DFT results

compound, space group, system, theory, remark, "nearest-neighbour distance d_NN of Sc (neighbour: N), charge +3 [angstrom]", Sc dopant offset from the lattice site at q = +3 [angstrom], "nearest-neighbour distance d_NN of Sc (neighbour: N), charge +2 [angstrom]", Sc dopant offset from the lattice site at q = +2 [angstrom], "nearest-neighbour distance d_NN of Sc (neighbour: N), charge +1 [angstrom]", Sc dopant offset from the lattice site at q = +1 [angstrom]
Si2CN4 (silicon carbodiimide nitride), "Aea2, No. 41", Sc on the C site, HSE06 hybrid DFT, this charge state isn't settled, 2.06, 2.64, 2.05, 2.40, 1.99, 2.28